DFT results

| compound | system | theory | result |
|---|---|---|---|
| an isolated pair of neutral K and Re atoms | lowest electronic state found | scalar-relativistic r2SCAN | energy of the highest occupied orbital at an internuclear distance of 0.3 Å -5.83 eV; energy of the highest occupied orbital at an internuclear distance of 0.35 Å -6.70 eV; energy of the highest occupied orbital at an internuclear distance of 0.4 Å -6.46 eV; energy of the highest occupied orbital at an internuclear distance of 0.45 Å -6.43 eV; energy of the highest occupied orbital at an internuclear distance of 0.5 Å -6.54 eV; energy of the highest occupied orbital at an internuclear distance of 0.6 Å -6.57 eV |
| Sc + Nb system (two neutral atoms in free space) | lowest electronic state found | scalar-relativistic r2SCAN | energy of the highest occupied orbital at an internuclear distance of 0.25 Å -4.83 eV; energy of the highest occupied orbital at an internuclear distance of 0.3 Å -5.59 eV; energy of the highest occupied orbital at an internuclear distance of 0.35 Å -4.83 eV; energy of the highest occupied orbital at an internuclear distance of 0.4 Å -4.09 eV; energy of the highest occupied orbital at an internuclear distance of 0.45 Å -4.91 eV; energy of the highest occupied orbital at an internuclear distance of 0.5 Å -5.11 eV |
| an isolated pair of neutral Ar and Tl atoms | lowest electronic state found | scalar-relativistic r2SCAN | energy of the highest occupied orbital at an internuclear distance of 2.2 Å -2.59 eV; energy of the highest occupied orbital at an internuclear distance of 2.4 Å -2.65 eV; energy of the highest occupied orbital at an internuclear distance of 2.6 Å -2.70 eV; energy of the highest occupied orbital at an internuclear distance of 2.8 Å -2.75 eV; energy of the highest occupied orbital at an internuclear distance of 3 Å -2.79 eV; energy of the highest occupied orbital at an internuclear distance of 3.25 Å -2.83 eV |
| Ba + Hg system (two neutral atoms in free space) | lowest electronic state found | scalar-relativistic r2SCAN | energy of the highest occupied orbital at an internuclear distance of 1.5 Å -3.09 eV; energy of the highest occupied orbital at an internuclear distance of 1.6 Å -2.99 eV; energy of the highest occupied orbital at an internuclear distance of 1.8 Å -2.76 eV; energy of the highest occupied orbital at an internuclear distance of 2 Å -2.54 eV; energy of the highest occupied orbital at an internuclear distance of 2.2 Å -2.37 eV; energy of the highest occupied orbital at an internuclear distance of 2.4 Å -2.91 eV |
| S + Mn system (two neutral atoms in free space) | lowest electronic state found | scalar-relativistic r2SCAN | energy of the highest occupied orbital at an internuclear distance of 1.8 Å -5.31 eV |
| Sn + I system (two neutral atoms in free space) | lowest electronic state found | scalar-relativistic r2SCAN | energy of the highest occupied orbital at an internuclear distance of 0.35 Å -1.22 eV; energy of the highest occupied orbital at an internuclear distance of 0.4 Å -1.43 eV; energy of the highest occupied orbital at an internuclear distance of 0.45 Å -3.35 eV; energy of the highest occupied orbital at an internuclear distance of 0.5 Å -4.80 eV; energy of the highest occupied orbital at an internuclear distance of 0.6 Å -5.66 eV; energy of the highest occupied orbital at an internuclear distance of 0.7 Å -4.37 eV |
| Co + Mo system (two neutral atoms in free space) | lowest electronic state found | scalar-relativistic r2SCAN | energy of the highest occupied orbital at an internuclear distance of 1.2 Å -3.40 eV; energy of the highest occupied orbital at an internuclear distance of 1.3 Å -3.73 eV; energy of the highest occupied orbital at an internuclear distance of 1.4 Å -3.76 eV; energy of the highest occupied orbital at an internuclear distance of 1.5 Å -3.78 eV; energy of the highest occupied orbital at an internuclear distance of 1.6 Å -3.77 eV; energy of the highest occupied orbital at an internuclear distance of 1.8 Å -3.73 eV |
| Co + Br system (two neutral atoms in free space) | lowest electronic state found | scalar-relativistic r2SCAN | energy of the highest occupied orbital at an internuclear distance of 0.6 Å -6.05 eV; energy of the highest occupied orbital at an internuclear distance of 0.7 Å -5.58 eV; energy of the highest occupied orbital at an internuclear distance of 0.8 Å -6.02 eV; energy of the highest occupied orbital at an internuclear distance of 0.9 Å -5.84 eV; energy of the highest occupied orbital at an internuclear distance of 1 Å -5.14 eV; energy of the highest occupied orbital at an internuclear distance of 1.1 Å -5.40 eV |
| Cs + La system (two neutral atoms in free space) | lowest electronic state found | scalar-relativistic r2SCAN | energy of the highest occupied orbital at an internuclear distance of 0.35 Å -2.95 eV; energy of the highest occupied orbital at an internuclear distance of 0.4 Å -2.77 eV; energy of the highest occupied orbital at an internuclear distance of 0.45 Å -2.40 eV; energy of the highest occupied orbital at an internuclear distance of 0.5 Å -8.74 eV; energy of the highest occupied orbital at an internuclear distance of 0.6 Å -6.62 eV; energy of the highest occupied orbital at an internuclear distance of 0.7 Å -4.64 eV |
| N + Pt system (two neutral atoms in free space) | lowest electronic state found | scalar-relativistic r2SCAN | energy of the highest occupied orbital at an internuclear distance of 1.1 Å -3.77 eV; energy of the highest occupied orbital at an internuclear distance of 1.2 Å -4.11 eV; energy of the highest occupied orbital at an internuclear distance of 1.3 Å -4.54 eV; energy of the highest occupied orbital at an internuclear distance of 1.4 Å -5.00 eV; energy of the highest occupied orbital at an internuclear distance of 1.5 Å -5.43 eV |
| Pd + Bi system (two neutral atoms in free space) | lowest electronic state found | scalar-relativistic r2SCAN | energy of the highest occupied orbital at an internuclear distance of 0.9 Å -5.13 eV; energy of the highest occupied orbital at an internuclear distance of 1 Å -6.25 eV; energy of the highest occupied orbital at an internuclear distance of 1.1 Å -5.85 eV; energy of the highest occupied orbital at an internuclear distance of 1.2 Å -4.80 eV; energy of the highest occupied orbital at an internuclear distance of 1.3 Å -4.68 eV; energy of the highest occupied orbital at an internuclear distance of 1.4 Å -5.04 eV |
| an isolated pair of neutral Cr and Cu atoms | lowest electronic state found | scalar-relativistic r2SCAN | energy of the highest occupied orbital at an internuclear distance of 0.6 Å -4.29 eV; energy of the highest occupied orbital at an internuclear distance of 0.7 Å -3.93 eV; energy of the highest occupied orbital at an internuclear distance of 0.8 Å -4.32 eV; energy of the highest occupied orbital at an internuclear distance of 0.9 Å -4.29 eV; energy of the highest occupied orbital at an internuclear distance of 1 Å -4.15 eV; energy of the highest occupied orbital at an internuclear distance of 1.1 Å -3.97 eV |
| an isolated pair of neutral Se and Te atoms | lowest electronic state found | scalar-relativistic r2SCAN | energy of the highest occupied orbital at an internuclear distance of 0.7 Å -3.19 eV; energy of the highest occupied orbital at an internuclear distance of 0.8 Å -3.24 eV; energy of the highest occupied orbital at an internuclear distance of 0.9 Å -3.28 eV; energy of the highest occupied orbital at an internuclear distance of 1 Å -3.42 eV; energy of the highest occupied orbital at an internuclear distance of 1.1 Å -3.57 eV; energy of the highest occupied orbital at an internuclear distance of 1.2 Å -3.71 eV |
| He + Ba system (two neutral atoms in free space) | lowest electronic state found | scalar-relativistic r2SCAN | energy of the highest occupied orbital at an internuclear distance of 0.35 Å -3.21 eV; energy of the highest occupied orbital at an internuclear distance of 0.4 Å -3.14 eV; energy of the highest occupied orbital at an internuclear distance of 0.45 Å -3.08 eV; energy of the highest occupied orbital at an internuclear distance of 0.5 Å -3.05 eV; energy of the highest occupied orbital at an internuclear distance of 0.6 Å -3.00 eV; energy of the highest occupied orbital at an internuclear distance of 0.7 Å -2.31 eV |
| F + V system (two neutral atoms in free space) | lowest electronic state found | scalar-relativistic r2SCAN | energy of the highest occupied orbital at an internuclear distance of 0.9 Å -3.51 eV; energy of the highest occupied orbital at an internuclear distance of 1 Å -3.55 eV; energy of the highest occupied orbital at an internuclear distance of 1.1 Å -3.67 eV; energy of the highest occupied orbital at an internuclear distance of 1.2 Å -3.80 eV; energy of the highest occupied orbital at an internuclear distance of 1.3 Å -2.97 eV; energy of the highest occupied orbital at an internuclear distance of 1.4 Å -3.29 eV |
| Be + Au system (two neutral atoms in free space) | lowest electronic state found | scalar-relativistic r2SCAN | energy of the highest occupied orbital at an internuclear distance of 0.15 Å -5.14 eV; energy of the highest occupied orbital at an internuclear distance of 0.2 Å -5.08 eV; energy of the highest occupied orbital at an internuclear distance of 0.25 Å -5.02 eV; energy of the highest occupied orbital at an internuclear distance of 0.3 Å -4.52 eV; energy of the highest occupied orbital at an internuclear distance of 0.35 Å -4.25 eV; energy of the highest occupied orbital at an internuclear distance of 0.4 Å -4.08 eV |
| Re + Hg system (two neutral atoms in free space) | lowest electronic state found | scalar-relativistic r2SCAN | energy of the highest occupied orbital at an internuclear distance of 2.8 Å -4.41 eV |
| an isolated pair of neutral Cr and Ru atoms | lowest electronic state found | scalar-relativistic r2SCAN | energy of the highest occupied orbital at an internuclear distance of 0.25 Å -4.50 eV; energy of the highest occupied orbital at an internuclear distance of 0.3 Å -7.80 eV; energy of the highest occupied orbital at an internuclear distance of 0.35 Å -6.93 eV; energy of the highest occupied orbital at an internuclear distance of 0.4 Å -5.61 eV; energy of the highest occupied orbital at an internuclear distance of 0.45 Å -3.57 eV; energy of the highest occupied orbital at an internuclear distance of 0.5 Å -3.35 eV |
| Mg + Ga system (two neutral atoms in free space) | lowest electronic state found | scalar-relativistic r2SCAN | energy of the highest occupied orbital at an internuclear distance of 0.2 Å -3.81 eV; energy of the highest occupied orbital at an internuclear distance of 0.25 Å -2.87 eV; energy of the highest occupied orbital at an internuclear distance of 0.3 Å -2.97 eV; energy of the highest occupied orbital at an internuclear distance of 0.35 Å -3.43 eV; energy of the highest occupied orbital at an internuclear distance of 0.4 Å -4.46 eV; energy of the highest occupied orbital at an internuclear distance of 0.45 Å -5.48 eV |
| V + Ge system (two neutral atoms in free space) | lowest electronic state found | scalar-relativistic r2SCAN | energy of the highest occupied orbital at an internuclear distance of 0.6 Å -3.91 eV; energy of the highest occupied orbital at an internuclear distance of 0.7 Å -3.91 eV; energy of the highest occupied orbital at an internuclear distance of 0.8 Å -4.04 eV; energy of the highest occupied orbital at an internuclear distance of 0.9 Å -4.29 eV; energy of the highest occupied orbital at an internuclear distance of 1 Å -3.06 eV; energy of the highest occupied orbital at an internuclear distance of 1.1 Å -3.92 eV |
| an isolated pair of neutral Na and La atoms | lowest electronic state found | scalar-relativistic r2SCAN | energy of the highest occupied orbital at an internuclear distance of 1.1 Å -2.66 eV; energy of the highest occupied orbital at an internuclear distance of 1.2 Å -3.56 eV; energy of the highest occupied orbital at an internuclear distance of 1.3 Å -3.33 eV; energy of the highest occupied orbital at an internuclear distance of 1.4 Å -3.13 eV; energy of the highest occupied orbital at an internuclear distance of 1.5 Å -3.11 eV; energy of the highest occupied orbital at an internuclear distance of 1.6 Å -3.17 eV |
| an isolated pair of neutral Be and Te atoms | lowest electronic state found | scalar-relativistic r2SCAN | energy of the highest occupied orbital at an internuclear distance of 0.4 Å -5.23 eV; energy of the highest occupied orbital at an internuclear distance of 0.45 Å -5.52 eV; energy of the highest occupied orbital at an internuclear distance of 0.5 Å -7.76 eV; energy of the highest occupied orbital at an internuclear distance of 0.6 Å -8.01 eV; energy of the highest occupied orbital at an internuclear distance of 0.7 Å -7.76 eV; energy of the highest occupied orbital at an internuclear distance of 0.8 Å -7.16 eV |
| Mn + Cu system (two neutral atoms in free space) | lowest electronic state found | scalar-relativistic r2SCAN | energy of the highest occupied orbital at an internuclear distance of 2 Å -4.13 eV; energy of the highest occupied orbital at an internuclear distance of 2.2 Å -4.21 eV |
| Ne + Ga system (two neutral atoms in free space) | lowest electronic state found | scalar-relativistic r2SCAN | energy of the highest occupied orbital at an internuclear distance of 1 Å -2.95 eV; energy of the highest occupied orbital at an internuclear distance of 1.1 Å -2.87 eV; energy of the highest occupied orbital at an internuclear distance of 1.2 Å -2.83 eV; energy of the highest occupied orbital at an internuclear distance of 1.3 Å -2.82 eV; energy of the highest occupied orbital at an internuclear distance of 1.4 Å -2.83 eV; energy of the highest occupied orbital at an internuclear distance of 1.5 Å -2.84 eV |
| an isolated pair of neutral Al and Xe atoms | lowest electronic state found | scalar-relativistic r2SCAN | energy of the highest occupied orbital at an internuclear distance of 2 Å -2.80 eV; energy of the highest occupied orbital at an internuclear distance of 2.2 Å -2.84 eV; energy of the highest occupied orbital at an internuclear distance of 2.4 Å -2.89 eV; energy of the highest occupied orbital at an internuclear distance of 2.6 Å -2.95 eV; energy of the highest occupied orbital at an internuclear distance of 2.8 Å -3.01 eV; energy of the highest occupied orbital at an internuclear distance of 3 Å -3.08 eV |
| Si + Pt system (two neutral atoms in free space) | lowest electronic state found | scalar-relativistic r2SCAN | energy of the highest occupied orbital at an internuclear distance of 0.25 Å -4.39 eV; energy of the highest occupied orbital at an internuclear distance of 0.3 Å -3.87 eV; energy of the highest occupied orbital at an internuclear distance of 0.35 Å -4.48 eV; energy of the highest occupied orbital at an internuclear distance of 0.4 Å -5.44 eV; energy of the highest occupied orbital at an internuclear distance of 0.45 Å -5.72 eV; energy of the highest occupied orbital at an internuclear distance of 0.5 Å -5.99 eV |
| an isolated pair of neutral Ga and Br atoms | lowest electronic state found | scalar-relativistic r2SCAN | energy of the highest occupied orbital at an internuclear distance of 2 Å -6.04 eV |
| Ca + Rb system (two neutral atoms in free space) | lowest electronic state found | scalar-relativistic r2SCAN | energy of the highest occupied orbital at an internuclear distance of 3.25 Å -1.98 eV; energy of the highest occupied orbital at an internuclear distance of 3.5 Å -2.45 eV; energy of the highest occupied orbital at an internuclear distance of 3.75 Å -2.47 eV |
| Ca + Kr system (two neutral atoms in free space) | lowest electronic state found | scalar-relativistic r2SCAN | energy of the highest occupied orbital at an internuclear distance of 2 Å -3.14 eV; energy of the highest occupied orbital at an internuclear distance of 2.2 Å -3.17 eV; energy of the highest occupied orbital at an internuclear distance of 2.4 Å -3.21 eV; energy of the highest occupied orbital at an internuclear distance of 2.6 Å -3.26 eV; energy of the highest occupied orbital at an internuclear distance of 2.8 Å -3.33 eV; energy of the highest occupied orbital at an internuclear distance of 3 Å -3.41 eV |
| an isolated pair of neutral Ge and In atoms | lowest electronic state found | scalar-relativistic r2SCAN | energy of the highest occupied orbital at an internuclear distance of 0.8 Å -3.63 eV; energy of the highest occupied orbital at an internuclear distance of 0.9 Å -6.83 eV; energy of the highest occupied orbital at an internuclear distance of 1 Å -6.32 eV; energy of the highest occupied orbital at an internuclear distance of 1.1 Å -6.20 eV; energy of the highest occupied orbital at an internuclear distance of 1.2 Å -5.92 eV; energy of the highest occupied orbital at an internuclear distance of 1.3 Å -5.69 eV |
| an isolated pair of neutral Zn and Bi atoms | lowest electronic state found | scalar-relativistic r2SCAN | energy of the highest occupied orbital at an internuclear distance of 1.4 Å -5.53 eV; energy of the highest occupied orbital at an internuclear distance of 1.5 Å -5.33 eV; energy of the highest occupied orbital at an internuclear distance of 1.6 Å -5.15 eV; energy of the highest occupied orbital at an internuclear distance of 1.8 Å -4.87 eV; energy of the highest occupied orbital at an internuclear distance of 2 Å -4.62 eV; energy of the highest occupied orbital at an internuclear distance of 2.2 Å -4.42 eV |
| F + Ir system (two neutral atoms in free space) | lowest electronic state found | scalar-relativistic r2SCAN | energy of the highest occupied orbital at an internuclear distance of 1.1 Å -4.16 eV; energy of the highest occupied orbital at an internuclear distance of 1.2 Å -4.81 eV; energy of the highest occupied orbital at an internuclear distance of 1.3 Å -5.54 eV; energy of the highest occupied orbital at an internuclear distance of 1.4 Å -5.79 eV; energy of the highest occupied orbital at an internuclear distance of 1.5 Å -5.71 eV; energy of the highest occupied orbital at an internuclear distance of 1.6 Å -5.66 eV |